Simulation summary

DFT (r2SCAN) run on Ti at the Σ19 (331)[1-10] symmetric tilt grain boundary in fcc Cu, substituting for Cu 3.5 Å from the boundary plane, one solute atom per 1.11 nm² (remark: this method missed its lab check) finished: energy of the segregated solute minus that of the solute on a substitutional site in bulk Cu = 0.07 eV